Calculations on zinc at an interstitial site in elemental silicon (charge +1, spin 1/2, about Td symmetry, nucleus: Si with 4 Si at 2.35 to 2.36 Å, 4.54 Å from the atom with the most spin, mean of 12 alike) with r2SCAN on HSE06 geometries (remark: probably depends on the cell's size; the isotropic part lacks core polarization) yield an isotropic part of the ²⁹Si hyperfine tensor of -2.96 MHz and a b(²⁹Si) (A∥ = a + 2b) of -1.00 MHz.